According to r2SCAN+rVV10, a Pca2_1 ZrO$_2$ (101) slab in vacuum (8 cation layers) (polar axis c, at +1.5% biaxial strain, with 1 × (OH⁻ added on the positive face and H⁺ added on the negative face) per 38 Å² cell) (remark: not checked against measurements; sensitive to the arrangement of H; the k-mesh can miss a band edge) has an ionization energy (IE) of the surface toward which the polarization points of 6.95 eV, an IP on the negative side of the polarization of 5.50 eV, a depth of the conduction band minimum below the vacuum level of the positive polar face of 3.46 eV, a depth of the conduction band minimum below the vacuum level of the negative polar face of 2.02 eV and a theoretical energy band gap (counting any surface states) of 3.49 eV.

According to HSE06 on r2SCAN+rVV10 geometries, an unsupported (001) nanosheet comprising 6 cationic layers of m-HfO$_2$ (P21/c) (at -3% biaxial strain, bare) (remark: not checked against measurements; the k-mesh can miss a band edge) has an energy from the valence band maximum to the vacuum level (average of both surfaces) of 8.46 eV, a mean electron affinity of the two faces of 3.00 eV and a theoretical energy band gap (counting any surface states) of 5.46 eV.

According to one-shot HSE06 on r2SCAN+rVV10 orbitals and geometries, a Pca2_1 Hf$_{0.5}$Zr$_{0.5}$O$_2$ (010) slab in vacuum (6 cation layers) (polar axis c, Hf and Zr in alternate planes, with 2 × (O replaced by 2 F) on each face per 27 Å² cell) (remark: not checked against measurements; it may have no barrier to the lower form; only metastable; the k-mesh can miss a band edge) has an energy from the valence band maximum to the vacuum level (average of both surfaces) of 8.44 eV, a mean electron affinity of the two faces of 2.75 eV and a theoretical energy band gap (counting any surface states) of 5.69 eV.